Computed values

YPtZn in Pnma by r²SCAN -> d_NN(Pt–Zn) 2.64 angstrom, d_NN(Y–Pt) 2.90 angstrom
La2Rh4AlGe3 in P-4m2 by r²SCAN -> La 5d projected DOS at the Fermi level (states/eV per La atom) 1.00, La 4f projected DOS at the Fermi level (states/eV per La atom) 0.12, Rh 4d projected DOS at the Fermi level (states/eV per Rh atom) 0.60, Al 3p projected DOS at the Fermi level (states/eV per Al atom) 0.65, Ge 4s projected DOS at the Fermi level (states/eV per Ge atom) 0.053, Ge 4p projected DOS at the Fermi level (states/eV per Ge atom) 0.55
Ca2InRuO6 in C2/m by r²SCAN shifted to the HSE06 gap -> RI (long-wavelength limit) 2.28, high-frequency dielectric constant ε_∞ 5.19, optical constant n at 589 nm 2.44, static electronic birefringence 0.043, Δn at 589 nm 0.081, direct optical absorption onset E_onset at 1 μm⁻¹ 2.59 eV
SrZn2Al in Pnma by r²SCAN -> interband part of Im ε(ω) at a photon energy of 3 eV 13, interband part of Im ε(ω) at a photon energy of 5 eV 4.3
Mg3Au4Sn in Im-3m by r²SCAN -> E_f -0.42 eV atom⁻¹
ZrCo4Ag in F-43m by r²SCAN -> unscreened free-electron (Drude) plasma energy 3.89 eV, plasmonic figure of merit −ε′/ε″ at 633 nm 0.24, solar absorptance of an opaque sample 38 %, visible light transmittance of a 10 nm film 22 %, average interband ε₂ between 800 and 2500 nm 48
Ba3In2PaO9 in P-3m1 by r²SCAN -> average Bader volume of Ba 23.6 Å³, average Bader volume of In 11.0 Å³, average Bader volume of Pa 14.8 Å³, average Bader volume of O 14.2 Å³
TeSO4 in C2/c by r²SCAN+rVV10 shifted to the HSE06 gap -> RI (long-wavelength limit) 1.80, high-frequency dielectric constant ε_∞ 3.24, optical constant n at 589 nm 1.85, static electronic birefringence 0.297, Δn at 589 nm 0.326, Abbe number 23
Rb2RuTe3O12 in R-3m by r²SCAN -> E_f -1.32 eV atom⁻¹
BaSi(PO4)2 in C2/m by r²SCAN -> ratio of bulk to shear moduli (K/G) 1.46, longitudinal wave velocity 6.61 km/s, shear-wave speed c_s 3.96 km/s, average sound velocity 4.38 km/s, Debye characteristic temperature 562 K, theoretical minimum κ_L 1.5 W/mK
AgNiF6 in R-3 by r²SCAN+U -> V_zz at the F nucleus 22.4 ×10²¹ V/m², EFG asymmetry parameter η at the F site 0.36
Co2MnO6 in Cmce by r²SCAN+U+rVV10 -> μ_Mn 2.64 Bohr magnetons
ordered Sr0.2Ca0.8S in C2/m by r²SCAN -> 44 component of the elastic stiffness tensor in Voigt notation 37.6 GPa, 55 component of the elastic stiffness tensor in Voigt notation 43.1 GPa, 66 component of the elastic stiffness tensor in Voigt notation 50.4 GPa, 15 component of the elastic stiffness tensor in Voigt notation -3.8 GPa, 25 component of the elastic stiffness tensor in Voigt notation -7.8 GPa, 35 component of the elastic stiffness tensor in Voigt notation 11.2 GPa
LaMgIn6 in P4/mmm by r²SCAN -> interband part of Im ε(ω) at a photon energy of 3 eV 8.7, interband part of Im ε(ω) at a photon energy of 5 eV 3.8
ScNi4As2 in P4_2/mnm by r²SCAN -> Sc 3d projected DOS at the Fermi level (states/eV per Sc atom) 0.63, Ni 3d projected DOS at the Fermi level (states/eV per Ni atom) 0.72, As 4s projected DOS at the Fermi level (states/eV per As atom) 0.019, As 4p projected DOS at the Fermi level (states/eV per As atom) 0.32
ScCrC2 in P6_3/mmc by r²SCAN -> d(log moment)/d(log volume) 3.51, bulk modulus B 189 GPa
ScHfNiPt in F-43m by r²SCAN -> N(E_F) with SOC 0.74 per eV per atom, cohesive energy including spin-orbit coupling 5.74 eV atom⁻¹
TaVGaC in P-3m1 by r²SCAN -> average Bader volume of Ta 13.6 Å³, average Bader volume of V 9.6 Å³, average Bader volume of Ga 18.2 Å³, average Bader volume of C 10.8 Å³
Cs2CrCl4F2 in C2/m by r²SCAN+U+rVV10 -> E_f -2.10 eV atom⁻¹
ZrTi2Ga in P2/m by r²SCAN -> unscreened free-electron (Drude) plasma energy 2.39 eV, smallest principal value of unscreened ħω_p 1.66 eV, ħω of the lowest plasmon 16.80 eV, solar absorptance of an opaque sample 43 %, visible light transmittance of a 10 nm film 20 %, spectral width of the indefinite-permittivity range 0.00 eV
BaCoF4 in Cc by r²SCAN+U -> V_zz at the Ba nucleus 13.7 ×10²¹ V/m², EFG asymmetry parameter η at the Ba site 0.29, Ba quadrupolar coupling magnitude 78.2 MHz, Ba NQR frequency ν_NQR (highest line) 39.7 MHz, V_zz at the Co nucleus 9.66 ×10²¹ V/m², EFG asymmetry parameter η at the Co site 0.17
calcium stannate in Pnma by r²SCAN -> ratio of bulk to shear moduli (K/G) 1.87, longitudinal wave velocity 7.17 km/s, shear-wave speed c_s 4.00 km/s, average sound velocity 4.46 km/s, Debye characteristic temperature 574 K, theoretical minimum κ_L 1.6 W/mK [experiment: longitudinal speed of sound = 6.97 km/s (orthorhombic, polycrystal), transverse speed of sound = 3.87 km/s (perovskite structure, polycrystal)]
CaPd4InSn2 in R-3m by r²SCAN -> volume 18.6 Å^3/atom
ZrPd6Pt2 in P42/mnm by r²SCAN -> electronic density of states at the Fermi level N(E_F) 0.97 per eV per atom
Ir6Zn5Ga in Immm by r²SCAN -> L* value 68, a* -1, b* -8, CIE 1976 a,b chroma 8
La8CoNiIr2 in Cmmm by r²SCAN -> 5d orbital population per La atom (occupied states) 2.1, occupied La 5d band center relative to the Fermi level -1.87 eV, 4f orbital population per La atom (occupied states) 0.2, occupied La 4f band center relative to the Fermi level -1.97 eV, 3d orbital population per Co atom (occupied states) 7.9, occupied Co 3d band center relative to the Fermi level -1.72 eV
Sr4ZnAl in P4/mmm by r²SCAN -> 3d orbital population per Zn atom (occupied states) 10, occupied Zn 3d band center relative to the Fermi level -7.12 eV, 3p orbital population per Al atom (occupied states) 3.0, occupied Al 3p band center relative to the Fermi level -1.10 eV
KCr3(SO4)2(OH)6 in R-3m by r²SCAN+U -> average Bader volume of K 17.4 Å³, average Bader volume of Cr 7.7 Å³, average Bader volume of H 2.0 Å³, average Bader volume of S 3.5 Å³, average Bader volume of O 14.4 Å³
Sr6Bi2AsI3 in C2/m by r²SCAN+rVV10 -> As quadrupolar coupling magnitude 29.3 MHz, As NQR frequency ν_NQR (highest line) 14.6 MHz
Ca4YPt5 in P4/mmm by r²SCAN -> Re(ε) at 633 nm -15, imaginary dielectric function ε_2(633 nm) 13
K2CuSnCl5 in Cmc2_1, 119Sn Mössbauer spectrum by r²SCAN+rVV10 -> δ(Sn) relative to CaSnO3 or SnO2 4.05 mm/s, Sn Mössbauer ΔE_Q 0.65 mm/s, V_zz at the Sn nucleus -7.81 ×10²¹ V/m², EFG asymmetry parameter η at the Sn site 0.23
dinickel silicide in P4/nmm by r²SCAN -> spectral width of the indefinite-permittivity range 0.00 eV, average interband ε₂ between 800 and 2500 nm 41